Computed values

compound  space group  functional  remark  E_f [eV per atom]
Zn3HgSeTe2S  Pm, No. 6  LAK  doubtful: it includes the strain energy of another functional's geometry  -0.57